Within rSCAN, Ag₃Au₃O₄ (R-3m) is found to have a density of states within about 0.2 eV of the Fermi level of 0.699 states/eV per atom.
Within PBEsol+SOC, TiFePd₂ (I4/mmm) is found to have a density of states within about 0.2 eV of the Fermi level of 0.738 states/eV per atom, a largest spin moment on one atom of 2.619 μB and a largest orbital moment on one atom, in size of 0.077 μB.
Within LDA, Nb₃Ga₂ (P4/mbm) (using the Hf₃Ga₂ cell parameters) is found to have a density of states within about 0.2 eV of the Fermi level of 0.458 states/eV per atom.
ZrN (P63/mmc) was studied in rSCAN, where its density of states within about 0.2 eV of the Fermi level equals 0.211 states/eV per atom.
TaS₂ (R-3m) (under uniaxial strain of +1.2% in the [11-20] direction) was studied in r2SCAN+D3(BJ), where its density of states within about 0.2 eV of the Fermi level equals 0.519 states/eV per atom, its energy relative to the unstrained cell equals 1.317 meV/atom and its uniaxial stress, positive in tension equals 1.798 GPa.
HfMgTi₂Sb₂ (I4mm) (using the HfMgTi₂Bi₂ cell parameters) was studied in GGA-PBEsol (remark: doubtful: the average over energy may be far from the value at the Fermi level itself, and can even change the other way), where its density of states within about 0.2 eV of the Fermi level equals 0.864 states/eV per atom.
Within GGA-PBEsol, Fe2Pd7 (P-31m) (on the lattice of Fe2Ni7) is found to have a density of states within about 0.2 eV of the Fermi level of 0.961 states/eV per atom, a spin polarisation near the Fermi level of -10.67 % and a largest spin moment on one atom of 2.532 μB.
LiGe2 (R-3m) (+3% uniaxial strain along [0001]) was studied in SCAN+rVV10, where its density of states within about 0.2 eV of the Fermi level equals 0.351 states/eV per atom and its mean Fermi velocity equals 6.886 10⁵ m/s.
Within GGA-PBEsol, La₂Ir₃NiP₄ (P-4m2) ([110], [001] shear strain component = +1.2%) is found to have a density of states within about 0.2 eV of the Fermi level of 0.567 states/eV per atom, an energy relative to the unstrained cell of 0.693 meV/atom and a shear stress of 1.124 GPa.
Yb2NiPdSb2 (P-4m2) (on the lattice of Yb2PdPtSb2) was studied in AM05 (remark: 4f moments left out), where its density of states within about 0.2 eV of the Fermi level equals 0.862 states/eV per atom and its largest spin moment on one atom equals 0.000 μB.
Ir₇Cd (Fm-3m) (using the Ir₇Ga cell parameters) was studied in GGA-PBEsol (remark: doubtful), where its density of states within about 0.2 eV of the Fermi level equals 0.755 states/eV per atom.
TiCo₃Ni₂ (Amm2) (using the FeCo₃Ni₂ cell parameters) was studied in GGA-PBEsol, where its density of states within about 0.2 eV of the Fermi level equals 1.163 states/eV per atom, its spin polarisation near the Fermi level equals -33.53 % and its largest spin moment on one atom equals 1.237 μB.
V₂MoO₆ (P-31m) was studied in LDA, where its density of states within about 0.2 eV of the Fermi level equals 0.663 states/eV per atom, its spin polarisation near the Fermi level equals 5.58 % and its largest spin moment on one atom equals 1.150 μB.
Within vdW-DF-C09, Hf2Mn4Al3 (P-3m1) is found to have a density of states within about 0.2 eV of the Fermi level of 0.635 states/eV per atom, a spin polarisation near the Fermi level of -89.89 % and a largest spin moment on one atom of 1.362 μB.
Within HSE, Hf₂Ni₃CuAl₂ (P3m1) (under 9 GPa) is found to have a density of states within about 0.2 eV of the Fermi level of 0.236 states/eV per atom.
Within HSE03, Mg2Pt4B (Cmmm) (-3% biaxial strain in the (001) plane) (remark: doubtful: differences from other cells or methods may come from unequal k-meshes, smearings or other settings) is found to have a density of states within about 0.2 eV of the Fermi level of 0.229 states/eV per atom.